Calculated properties

parallel bilayer of BN with its upper layer shifted 5/12 of the cell's long diagonal from Ab Ab stacking, at +2% biaxial strain, sites lettered from the bottom, anions in capitals, Ab Bc is at 1/3 by r²SCAN+rVV10 (remark: not checked against measurements) -> energy relative to Ab Bc stacking 2.72 meV per unit cell, interlayer spacing between the facing atomic planes 3.318 Å, electrostatic potential step (vacuum above minus below) 86.7 mV